Task: estimate the DFT (PBE) result for a sheet of TiSeTe.
Answer: lowest zone-centre optic mode frequency (negative when imaginary) 71.84 cm-1

Task: estimate the DFT (PBE) result for trigonal MgCdSTe [P3m1] (+1% biaxial strain in the (0001) plane).
Answer: lowest zone-centre optic mode frequency (negative when imaginary) 40.92 cm-1

Q: What does DFT (PBEsol) give for alpha-WSi2 (-2% uniaxial strain along [100])?
A: The lowest zone-centre optic mode frequency (negative when imaginary) is 269.9 cm-1.

Q: What does MACE-MPA-0 (machine-learned potential) give for monoclinic Ga2GeSiO7 [Cm]?
A: The lowest zone-centre optic mode frequency (negative when imaginary) is -34.74 cm-1.

Q: What does revPBE give for a free-standing 2D crystal of GeSSe?
A: The lowest zone-centre optic mode frequency (negative when imaginary) is 76.39 cm-1.

Q: What does MACE-MPA-0 (machine-learned potential) give for monoclinic PtCo7Ge7Si [Cm]?
A: The lowest zone-centre optic mode frequency (negative when imaginary) is 59.43 cm-1.

Task: estimate the PET-MAD-S 1.6 (machine-learned potential) result for CsRbSnF6 [P3m1].
Answer: lowest zone-centre optic mode frequency (negative when imaginary) 55.27 cm-1

Q: What does PET-MAD-S 1.6 (machine-learned potential) give for orthorhombic Zr2NbCN2 [Immm]?
A: The lowest zone-centre optic mode frequency (negative when imaginary) is 145.2 cm-1.